Compound	Space group	Theory	Magnetization M [μB/atom]
Br3NY2	#12	r2SCAN+D3	0.00
Bi3ClF4O2	#2	r2SCAN+rVV10	0.00
lanthanum gold zinc silicide (LaAuZn4Si2)	#123	r2SCAN	0.00
tungsten telluride (WTe2)	#166	r2SCAN+rVV10	0.00
zirconium iridium platinum boride (Zr2Ir2Pt4B)	#139	PBE	0.00
protactinium cobalt antimonide (Pa2CoSb4)	#115	r2SCAN+rVV10	0.00
magnesium ruthenium arsenide (MgRuAs)	#129	r2SCAN	0.00
Eu2AlSiO6	C2	r2SCAN	0.00